Simulation summary

Crystal & Space group & Method & Result \\
\hline
tetragonal BaSrRuO$_{4}$ & I4mm & r2SCAN & R(450 nm) 18 %; R(550 nm) 20 %; R(633 nm) 16 %; R(650 nm) 16 % \\
triclinic Ag$_{2}$TcBr$_{4}$F$_{2}$ & P-1 & r2SCAN+rVV10 shifted to the HSE06 gap & theoretical absorption threshold measured from the band-gap energy 0.17 eV; direct absorption onset at α = 10 μm⁻¹ 2.64 eV; absorption coefficient at 589 nm from direct transitions 0.00 per μm; theoretical maximum power conversion efficiency of a 0.5 μm thick solar cell from direct absorption 12.8 % \\
triclinic C$_{13}$H$_{20}$ClGaN$_{2}$O$_{2}$ & P-1 & HSE06 & theoretical direct gap E$_{g}$^dir 3.92 eV; theoretical fundamental gap including spin–orbit effects 3.92 eV \\
orthorhombic Sc$_{5}$ZrPt$_{6}$ & Immm & r2SCAN & N(E$_{F}$) including spin-orbit coupling 0.65 per eV per atom; cohesive energy including spin-orbit coupling 5.94 eV atom⁻¹ \\
triclinic Sr$_{2}$HIO$_{6}$ & P1 & r2SCAN & m$_{e}$* at 9° from [011] 0.58 mₑ; m$_{e}$* at 9° from [01−1] 0.64 mₑ; electron effective mass at 11° from the normal to the bc plane 0.74 mₑ \\
C9H7FO4 & P-1 & r2SCAN+rVV10 & occupation n_2p per F atom 5.3; DOS-weighted average of E − E$_{VBM}$ over occupied F 2p states -5.29 eV \\
Li2BaSnTe4 & I-42m & r2SCAN+rVV10 shifted to the HSE06 gap & theoretical absorption threshold measured from the band-gap energy 1.00 eV; direct absorption onset at α = 10 μm⁻¹ 2.71 eV; absorption coefficient at 589 nm from direct transitions 0.65 per μm; theoretical maximum power conversion efficiency of a 0.5 μm thick solar cell from direct absorption 11.1 % \\
YMg3Cu & I4mm & r2SCAN & ρ × λ (worst axis) 16.1 ×10⁻¹⁶ Ω m² \\
orthorhombic Ca$_{2}$Ni$_{3}$SnGe & Pmma & r2SCAN & R(450 nm) 49 %; R(550 nm) 54 %; R(633 nm) 57 %; R(650 nm) 58 % \\
tetragonal Y$_{2}$TaIr$_{4}$Ge$_{3}$ & P-4m2 & r2SCAN & d$_{NN}$(Ir–Ge) 2.44 Å; d$_{NN}$(Ta–Ir) 2.56 Å; d$_{NN}$(Y–Ge) 3.12 Å \\
trigonal La$_{3}$As$_{2}$Te & P-3m1 & r2SCAN+rVV10 & real permittivity ε′ at 633 nm 10; imaginary part of the relative permittivity at 633 nm 3.2 \\
triclinic ZnCl$_{6}$ & P-1 & r2SCAN+rVV10 & nearest-neighbour Cl–Cl distance 2.03 Å; d$_{NN}$(Zn–Cl) 2.38 Å \\
tetragonal BaMg$_{2}$AgSi & I4mm & r2SCAN & ρ × λ (worst axis) 20.0 ×10⁻¹⁶ Ω m² \\
Pd4Au3In4 & Immm & r2SCAN & d$_{NN}$(Pd–In) 2.69 Å; d$_{NN}$(Au–In) 2.80 Å \\
tetragonal La$_{2}$Pt$_{4}$AgAl$_{3}$ & P-4m2 & r2SCAN & width of the hyperbolic frequency range 0.00 eV; mean ε2 over 800–2500 nm (interband only, no Drude term) 40 \\
monoclinic Nd$_{4}$Cu$_{2}$O$_{7}$ & C2/m & r2SCAN & mean Bader basin volume V$_{Bader}$ of Nd 16.5 Å3; mean Bader basin volume V$_{Bader}$ of Cu 16.0 Å3; mean Bader basin volume V$_{Bader}$ of O 13.5 Å3 \\
rhombohedral LaMg$_{2}$Au$_{4}$Zn & R-3m & r2SCAN & ρ × λ (worst axis) 22.9 ×10⁻¹⁶ Ω m² \\
orthorhombic NiRuRh$_{2}$ & Pmmm & r2SCAN & Drude plasma energy ħΩ_p 5.94 eV; rms band velocity at the Fermi level 4.14 ×10⁵ m/s; product of resistivity and mean free path 6.28 ×10⁻¹⁶ Ω m²; lowest Drude plasma frequency 5.03 eV; maximum plasma energy ħω_p 6.87 eV; product of bulk resistivity and mean free path (ρ$_{0λ}$) along the optimal axis 4.62 ×10⁻¹⁶ Ω m² \\
orthorhombic La$_{2}$CePt$_{3}$Sn$_{3}$ & Amm2 & r2SCAN & PDOS(E$_{F}$) of tin 5p orbitals per eV per atom of Sn 0.14 \\
triclinic Ca$_{2}$CrWO$_{6}$ & P-1 & r2SCAN+U & bulk modulus 185 GPa \\
cubic Dy$_{3}$Cu$_{3}$Sb$_{4}$ & I-43d & r2SCAN & B/G ratio 1.50; P-wave velocity V$_{P}$ 4.22 km/s; shear wave velocity 2.51 km/s; Debye sound velocity v$_{D}$ 2.78 km/s; θ$_{D}$ 297 K; minimum phonon thermal conductivity 0.66 W/(m K) \\
AuAlTe2 & Cc & HSE06 & theoretical direct gap E$_{g}$^dir 1.50 eV; theoretical fundamental gap including spin–orbit effects 1.38 eV; theoretical lowest direct energy gap with spin–orbit effects 1.38 eV \\
CaYTe2 & R-3m & r2SCAN+rVV10 & ρ × λ (worst axis) 29.3 ×10⁻¹⁶ Ω m² \\
CaPb2PtO6 & Cmmm & HSE06 & theoretical fundamental gap including spin–orbit effects 0.00 eV \\
La2Ni4AlSi & P-3m1 & r2SCAN & second-order elastic constant C$_{11}$ 174 GPa; second-order elastic constant C$_{12}$ 77.4 GPa; second-order elastic constant C$_{13}$ 68.5 GPa; second-order elastic constant C$_{33}$ 131 GPa; second-order elastic constant C$_{44}$ 18.1 GPa; second-order elastic constant C$_{14}$ 1.2 GPa \\
TaNi9Ge2 & P4/mmm & r2SCAN & occupation n_4p per Ge atom 3.1; mean energy of the filled germanium 4p states measured from the Fermi level -5.14 eV \\
LaZrSn & I4/mmm & r2SCAN & ε″ (interband, 3 eV) 12; ε″ (interband, 5 eV) 8.2 \\
Tl2Cu2US4 & C2/m & r2SCAN shifted to the HSE06 gap & static refractive index n(0) 2.67; clamped-ion dielectric permittivity ε(∞) 7.12; refractive index at 589 nm 2.91; long-wavelength birefringence 0.166; birefringence at 589 nm 0.262; direct absorption onset at α = 1 μm⁻¹ 2.59 eV \\
tetragonal Ba$_{8}$Ca$_{3}$Nb$_{5}$O$_{24}$ & I4/mmm & r2SCAN & d$_{NN}$(Nb–O) 1.89 Å; d$_{NN}$(Ca–O) 2.25 Å; d$_{NN}$(Ba–O) 2.85 Å \\
tetragonal CeNiSi & I4$_{1}$md & r2SCAN & ε″ (interband, 0.5 eV) 47; ε″ (interband, 0.75 eV) 49; ε″ (interband, 1 eV) 39; ε″ (interband, 1.25 eV) 34; ε″ (interband, 1.5 eV) 28; ε″ (interband, 2 eV) 22 \\
triclinic BaCo$_{2}$(P$_{2}$O$_{7}$)$_{2}$ & P-1 & HSE06 & max. abs. magnetic moment per Co atom (within atomic spheres) 3.16 μ_B \\
BaHgSn & P63/mmc & r2SCAN & shear modulus μ 24.8 GPa; E 60.6 GPa; Poisson's ratio 0.22; mass density 7.39 g cm⁻³; K 34.0 GPa; A^U 0.44 \\